[r2SCAN] Cu₃Sb₄Tb₃ (I4̄3d): NN Cu–Sb separation = 2.65 Å, NN Tb–Cu separation = 2.93 Å
[r²SCAN+rVV10] C₂H₄N₆O₄ (P1̄): NN H–N separation = 1.02 Å, NN O–N separation = 1.22 Å, first-neighbor distance r(N–N) = 1.32 Å, NN C–N separation = 1.33 Å
[r2SCAN] VCrSi4 (P2): NN Cr–Si separation = 2.44 Å, first-neighbor distance r(Si–Si) = 2.45 Å, NN V–Si separation = 2.46 Å
[r2SCAN] GaInSn (Fmmm): first-neighbor distance r(Ga–Ga) = 2.74 Å, NN In–Ga separation = 3.02 Å, first-neighbor distance r(Sn–Sn) = 3.13 Å
[r²SCAN+rVV10] SnTe₂Ti (R3̄m): NN Ti–Te separation = 2.74 Å, NN Sn–Te separation = 3.14 Å
[r²SCAN+U] Ba₃LaMn₂O₈ (Amm2): NN Mn–O separation = 1.90 Å, NN La–O separation = 2.52 Å, NN Ba–O separation = 2.61 Å
[r2SCAN] AsF₅Pb (P1): NN As–F separation = 1.76 Å, NN Pb–F separation = 2.41 Å
[r2SCAN] Ir₆LaSn₄ (P6̄m2): NN Ir–Sn separation = 2.61 Å, NN La–Sn separation = 3.29 Å
[r²SCAN+rVV10] C₁₆H₁₂ClFO₂S (P1̄): NN C–H separation = 1.08 Å, NN C–F separation = 1.35 Å, NN C–O separation = 1.36 Å, first-neighbor distance r(C–C) = 1.38 Å, NN O–S separation = 1.50 Å, NN C–Cl separation = 1.74 Å
[r2SCAN] Y₅Zn₃ (P4/mmm): NN Y–Zn separation = 3.08 Å
[r2SCAN] Al₄Fe₅Ti (P4/mmm): NN Fe–Al separation = 2.47 Å, NN Ti–Fe separation = 2.51 Å
[r2SCAN] RbSr2PuO5 (Immm): NN Pu–O separation = 2.12 Å, NN Sr–O separation = 2.42 Å, NN Rb–O separation = 3.17 Å
[r2SCAN] Sc2Ag2In (P4/mbm): first-neighbor distance r(Ag–Ag) = 2.78 Å, NN Sc–Ag separation = 2.82 Å, NN Ag–In separation = 2.99 Å
[r2SCAN] Hf₂IrTa₃ (P6₃/mmc): NN Ta–Ir separation = 2.69 Å, NN Hf–Ta separation = 3.09 Å
[r²SCAN+U+rVV10] Br₈Fe₂K (C2/m): NN Fe–Br separation = 2.33 Å, NN K–Br separation = 3.24 Å
[r2SCAN] La2Pr2O4Se3 (Amm2): NN La–O separation = 2.34 Å, NN Pr–O separation = 2.40 Å, first-neighbor distance r(Se–Se) = 2.48 Å
[r²SCAN+rVV10] CsLiNp₂Te₄ (Cmcm): NN Li–Te separation = 2.70 Å, NN Np–Te separation = 3.14 Å, NN Cs–Te separation = 3.69 Å
[r²SCAN+rVV10] Se₆TbTl₃Tm₂ (C2/m): NN Tm–Se separation = 2.82 Å, NN Tb–Se separation = 2.86 Å, NN Tl–Se separation = 3.27 Å
[r2SCAN] Eu₂H₆Ru (Fm3̄m): NN Ru–H separation = 1.72 Å, NN Eu–H separation = 2.64 Å
[r²SCAN+rVV10] Cl₆CsPbSc (P312): NN Sc–Cl separation = 2.50 Å, NN Pb–Cl separation = 2.87 Å, NN Cs–Cl separation = 3.43 Å
[r2SCAN] Ge₃S₄Sc₈Se (R3̄m): NN Sc–S separation = 2.64 Å, NN Sc–Ge separation = 2.67 Å, NN Sc–Se separation = 2.73 Å
[r²SCAN+rVV10] Bi₂HgSn₂ (P4/mbm): NN Sn–Bi separation = 3.20 Å, NN Hg–Sn separation = 3.35 Å
[r2SCAN] NbPtRu (Cmcm): NN Nb–Ru separation = 2.64 Å, first-neighbor distance r(Pt–Pt) = 2.76 Å
[r2SCAN] YbGa6 (P4/nbm): first-neighbor distance r(Ga–Ga) = 2.41 Å, NN Yb–Ga separation = 3.21 Å